First-principles data

The reaction O-H* + Ru(cymene)(chd) → O-Ru(cymene)(chd·H)* (Ru(cymene)(chd) = (1,3-cyclohexadiene)(p-cymene)ruthenium) at a full inhibitor layer of acetic acid (bound by AcOH + OH* → C2H3O2* + H2O; 3.4 per nm²), less one molecule per cell, on amorphous SiO2 with 4.1 OH per nm² (1.45 nm² cell) was studied in r²SCAN+rVV10 (remark: an unconfirmed saddle; one patch of a glass that a learned potential made; the slab has a lower form), where its Bader charge on the reacting O atom in the transition state equals -1.55 e, its Bader charge on the reacting H atom in the transition state equals 0.34 e, its Bader charge on the reacting Ru atom in the transition state equals 0.75 e and its Bader charge on the reacting C atom in the transition state equals -0.20 e.

Within r²SCAN+rVV10, the reaction Mo(cht)(CO)3 → Mo(cht)(CO)2* + CO (Mo(cht)(CO)3 = tricarbonyl(cycloheptatriene)molybdenum) at a full inhibitor layer of acetylacetone (enol) (bound by Hacac + OH* → C5H7O2* + H2O; 3.6 per nm²), less one molecule per cell, on amorphous Al$_{2}$O$_{3}$ with 7.2 OH/nm² (1.11 nm² cell) (remark: an unconfirmed saddle; one patch of a glass that a learned potential made; the slab has a lower form) is found to have a Bader charge on the reacting O atom in the transition state of -1.36 e, a Bader charge on the reacting Mo atom in the transition state of 1.40 e and a Bader charge on the reacting C atom in the transition state of 1.13 e.